{"compound": "Ni2InGa", "space_group": "P63/mmc, hexagonal", "method": "r²SCAN", "formation energy [eV per atom]": -0.29}